compound, theory, remark, "reaction energy E_rxn, non-interacting separate adsorbates [eV]"
the reaction NH3* + Cl* → NH2* + HCl* on Si-terminated MnP-type RhSi(011) (axes b < a < c), optB88-vdW//rev-vdW-DF2, not checked against measurements, 1.25